Calculated properties

Calculations on Rh on Si's site in beta-Si3N4 (P63/m) (in its lowest form at each charge) with HSE06 (remark: the supercell may bias an open shell's anisotropy; a doubtful electronic state; it may have changed its form; not checked against measurements) yield a transition level above the valence band top at -2% biaxial strain in the (001) plane (0/-1) of 2.310 eV.

With HSE06, we obtain for sodium replacing gallium (Na_Ga) in beta-gallia (global-minimum configuration found for each charge state) (remark: the supercell may bias an open shell's anisotropy; a charge isn't stable at this strain; not checked against measurements) a transition level above the valence band top at -2% biaxial strain in the (001) plane (-1/-2) of 1.404 eV and a transition level above the valence band top at -1% strain under uniaxial stress along [100] (-1/-2) of 1.413 eV.

Calculations on Ni on Ga's site in wurtzite GaN (P63mc) (in its lowest form at each charge) with HSE06 (remark: it may have changed its form; not checked against measurements) yield a transition level above the valence band top at -2% biaxial strain in the (001) plane (0/-1) of 1.693 eV.

With HSE06, we obtain for fluorine replacing oxygen (F_O) in theta-aluminium oxide (C2/m, no. 12) (global-minimum configuration found for each charge state) (remark: it may have changed its form; not checked against measurements) a transition level above the valence band top at -2% biaxial strain in the (001) plane (+1/-1) of 6.272 eV.

Calculations on an iridium interstitial defect (Ir_i) in 4H-silicon carbide (global-minimum configuration found for each charge state) with HSE06 (remark: a charge isn't stable at this strain; not checked against measurements) yield a transition level above the valence band top at -2% biaxial strain in the (001) plane (+1/0) of 1.909 eV.

Calculations on manganese replacing hafnium (Mn_Hf) in monoclinic hafnium dioxide (global-minimum configuration found for each charge state) with HSE06 (remark: the supercell may bias an open shell's anisotropy; it may have changed its form; not checked against measurements) yield a transition level above the valence band top at -2% biaxial strain in the (001) plane (0/-1) of 2.234 eV.

Calculations on the copper–fluorine complex (Cu_Zn–F_O) in B4 zinc(II) oxide (global-minimum configuration found for each charge state) with HSE06 (remark: it may have changed its form; not checked against measurements) yield a transition level above the valence band top at -2% biaxial strain in the (001) plane (+1/0) of 2.015 eV.

With HSE06, we obtain for the boron–silicon complex (B_Al–Si_Al) in wurtzite aluminum nitride (P63mc, no. 186) (global-minimum configuration found for each charge state) (remark: it may have changed its form; a charge isn't stable at this strain; not checked against measurements) a transition level above the valence band top at -2% biaxial strain in the (001) plane (+1/0) of 5.389 eV.

With HSE06, we obtain for the silicon–oxygen complex (Si_Zr–O_i) in m-zirconium oxide (global-minimum configuration found for each charge state) (remark: it may have changed its form; not checked against measurements) a transition level above the valence band top at -2% biaxial strain in the (001) plane (0/-2) of 2.532 eV.